First-principles data

Within transition-state theory on r2SCAN+rVV10 (no better than guessing on published processes), the initial uptake of (1-ethyl-1,4-cyclohexadiene)(ethylbenzene)ruthenium after the inhibitor acetylacetone (enol) (100 Pa; a layer with a one-molecule gap in each cell wherever it stays) on bare Ru(0001) vs. methylated a-SiO₂ as a SiOCH model (2.8 nm⁻² Si-CH₃, 1.4 nm⁻² OH) (precursor partial pressure 10 Pa) (remark: this method missed its lab check on sticking probabilities; first steps on ideal surfaces, not a film's selectivity; one patch of a glass that a learned potential made; the limits are for a further step that takes 1 s or no time; the slab may have a lower form; this approach missed its lab check on selectivity; uptake on Ru(0001) is rough; uptake on SiOCH may be too low) is found to have a lower limit of log10 r_uptake(Ru(0001)) − log10 r_uptake(SiOCH) at 150 °C of -4.9, a lower limit of log10 r_uptake(Ru(0001)) − log10 r_uptake(SiOCH) at 250 °C of -3.5, a lower limit of log10 r_uptake(Ru(0001)) − log10 r_uptake(SiOCH) at 350 °C of -2.6, an upper limit of log10 of the uptake rate on Ru(0001) over that on SiOCH at 150 °C of -2.8, an upper limit of log10 of the uptake rate on Ru(0001) over that on SiOCH at 250 °C of 0.6 and an upper limit of log10 of the uptake rate on Ru(0001) over that on SiOCH at 350 °C of 2.2.